## cleavage of the Si–Ge bond by aqueous OH⁻ in the SiH2(GeH3)-GeH3 cluster model of SiGe, no further explicit waters, etchant at 1 mol/L, associative path
r2SCAN-D4/SMD//B3LYP-D4 results
remark: this method missed its lab check; the change with temperature is unreliable; with so few waters the barrier may be far off; ωB97M-V's barriers for Ge and SiGe are far above those from measured etch rates
log10 of the Eyring rate per bond in s⁻¹ (80 °C, 1 mol/L of etchant): 8.4

## adsorbed cyclo[CH(SiI)CHCHCHCH] on the Si-terminated Mo5Si3(110) surface
rev-vdW-DF2 results
remark: this method missed its lab check; a bond is so stretched that an adsorbate may be little more than its pieces
formation energy (against HI(g), SiH4(g), CH4(g) and H2(g)): 3.20 eV